## Mg5Rh2Pt (Pbam)
r2SCAN meta-GGA results
asymmetry parameter η of the Rh EFG tensor: 0.02
electric field gradient V_zz at Pt: 17.2 ×10²¹ V/m²
asymmetry parameter η of the Pt EFG tensor: 0.38

## hexagonal yttrium ruthenium antimonide (Y6RuSb2) (P-62m, #189)
r2SCAN+rVV10 results
asymmetry parameter η of the Ru EFG tensor: 0.06
electric field gradient V_zz at Sb: -2.56 ×10²¹ V/m²
asymmetry parameter η of the Sb EFG tensor: 0.24